{"compound": "nickel(II) selenide (NiSe)", "space_group": "R-3m", "system": "ultrathin sheet, 1 layer thick", "method": "r²SCAN+D3(BJ)", "energy of cleavage [J/m²]": 0.56}
{"compound": "MnCu6O8", "space_group": "I4/mmm", "system": "Cu-site Li, 1 out of 12", "method": "PBEsol+DMFT", "long-time d-shell moment in the paramagnet (maximum over sites) [μ_B]": 3.892, "largest equal-time local magnetic moment of any d shell [μ_B]": 3.984}